1. a-ZrO2 covered by largely disordered AgRe, with 7 O/nm² at the interface: r²SCAN (remark: a learned potential made the glass) work function of the parted electrode 5.365 eV
2. thallium iodide (010) (Cmcm) covered by diiron boride (101) (I4/mcm): r2SCAN+rVV10 (remark: this method failed a lab check: work of separation) work of separation 0.76 J/m²
3. Hg0.3125Zn0.6875Se/Zn0.75Mg0.25S0.3125Te0.6875 on a (001) InP substrate: HSE06+SOC electron barrier from the first layer into the second 1.019 eV, hole barrier from the first layer into the second -0.262 eV, theoretical first layer's gap 1.212 eV, theoretical second layer's gap 1.969 eV
4. lanthanum oxysulfide (0001) (P-3m1) covered by thallium indium ditelluride (110) (I4/mcm): r2SCAN+rVV10 work of separation 0.32 J/m², shortest distance across 3.03 Å, interface dipole 0.12 eV
5. barium titanate/yttrium indium oxide on a (001) SrTiO3 substrate: a dielectric-dependent hybrid+SOC (remark: this method failed a lab check: barrier for electrons) electron barrier from the first layer into the second 1.768 eV
6. rhodium(111)/boron oxide (01−11) (trigonal boria structure): r2SCAN+rVV10 with HSE06 band edges electron barrier 4.09 eV
7. Zr in place of Co at the interface of CoSi2(001) on Si(001), with half a plane of Co, 1.69×10¹⁴ per cm²: r²SCAN (remark: another sort of site lies lower; the contact is strongly strained; a lone dopant may differ; an idealized interface; this method failed its lab check) segregation energy (from the interior of CoSi2) -2.17 eV
8. Ni3Sn4(20-1) (C2/m) covered by nickel ditelluride (0001) (P-3m1): r2SCAN+rVV10 work of separation 1.24 J/m², shortest distance across 2.54 Å, contact potential 0.30 eV
9. manganese sulfide (100) (Fm-3m)/germanium selenide (001) (Pnma): r2SCAN+rVV10 with HSE06 band edges valence offset (film less substrate) -0.19 eV, conduction offset (film less substrate) 1.30 eV
10. Mg0.125Zn0.875O/Mg0.375Zn0.625O on ZnO(0001): HSE06+SOC electron barrier from the first layer into the second 0.375 eV, theoretical first layer's gap 2.743 eV, theoretical second layer's gap 3.341 eV
11. thorium dioxide (111) (Fm-3m)/scandium oxysulfide (0001) (P6_3/mmc): r2SCAN+rVV10 with HSE06 band edges valence offset (film less substrate) -1.28 eV, conduction offset (film less substrate) 1.51 eV
12. bilayer with WTeSe on top of bismuth selenide: r2SCAN+rVV10 with HSE06 band edges (remark: unreliable, as it has next to no gap; this method failed a lab check: barrier for holes) hole barrier from the lower sheet into the upper -0.843 eV
13. a-Sc0.7Mg0.3O1.35/gallium nitride insulator-semiconductor interface: dielectric-dependent PBE0 (remark: a learned potential made the glass) theoretical insulator gap 5.845 eV
14. Fm-3m Co2MnGe(111) on R-3m Ge4As2Te7(0001): r2SCAN+rVV10 with HSE06 band edges (remark: this method failed a lab check: a barrier's change between two metals on one substrate) hole barrier 0.22 eV
15. silver aluminum sulfide (103) (I-42d)/copper indium sulfide (103) (I-42d): HSE (remark: not checked against measurements) valence offset (film less substrate) -0.92 eV, conduction offset (film less substrate) 1.08 eV
16. ScIr2 on top of silicon(001): r²SCAN interface energy -0.67 J/m²